Zr-Au-Al compound ZrAuAl2 in P4/mmm, tetragonal, Hg substitutional on Al, 1 out of 16 by r²SCAN → lattice constant a 4.187 Å, lattice constant c 4.015 Å, mean distance from the doped site to its 12 nearest neighbours 2.974 Å, change in volume per atom 1.208 %
BaSrH2Br4 in Pm by r²SCAN → shear modulus (Hill average) 9.81 GPa, Young's modulus (Hill average) 25.46 GPa, energy of mixing from BaHBr2 and SrHBr2 in the Pm structure -1.029 meV/atom, Poisson's ratio (Hill average) 0.298, longitudinal speed of sound in a polycrystal 2.924 km/s, transverse speed of sound in a polycrystal 1.569 km/s
Ta2NbGa2 in P4/mbm, (100) surface, 6.8 Å film by SevenNet-l3i5 (machine-learned potential) → surface energy 2.5 J/m2
β-tungsten diphosphide, Ge substitutional on W, 1 out of 12 by TM → density of states within about 0.4 eV of the Fermi level 0.257 states/eV per atom
Ba2In2O5 in Pmm2, neutral H interstitial, 36-atom cell by r²SCAN → largest shift of a host atom 1.347 Å
W3Mo2Ge2Si8 in C2/m, Zn substituting for Ge, 1 in 6 by PBEsol → substitution energy 0.5 eV
RuAl2 in I4/mmm, Co substituting for Al, 1 in 32 by r²SCAN → lattice constant a 3.111 Å, lattice constant c 8.475 Å, mean distance from the doped site to its 14 nearest neighbours 2.770 Å, change in volume per atom -0.363 %
NbCoPb in F-43m by MS2 → volume 18 Å³/atom
TiMoSe4 in Cm, neutral Se-on-Mo antisite, 36-atom cell, from the pure elements by PET-MAD-S 1.6 (machine-learned potential) (remark: doubtful: it includes the strain energy of another functional's geometry) → formation energy 3.8 eV
Ba5B4O10F2 in C2/c, monoclinic, Si substitutional on B (site 2 of 2), 1 out of 8 by PBEsol (remark: doubtful) → calculated widest gap near the Fermi level 1.744 eV
Mn-Fe compound MnFe3 in P4/mmm, tetragonal, (110)-oriented surface, 5.9 Å thick layer by PBEsol (remark: doubtful) → net magnetic moment 1.4 μB/atom
Y-Co-Zn compound Y2Co2Zn in Immm, orthorhombic, (100)-oriented surface, 8.1 Å thick layer by r²SCAN → surface energy 1.4 J/m2